| Compound | System | Functional | Remark | Fermi level above the amorphous InGaZnO4 VBM at which charge states +4 and +3 have equal formation energy [eV] |
|---|---|---|---|---|
| missing O atom with 2 H atoms added, near the boundary of amorphous SiO2 on amorphous InGaZnO4 | at a depth of 5.6 Å in amorphous SiO2 from interface 1 | r²SCAN | one site in one model; one charge is only metastable; the passivant doesn't stay bonded at the defect; includes a wider rearrangement of the stack; an unsure charge correction; its depth differs with its charge; the same calculation in HSE06 missed its lab check | 3.35 |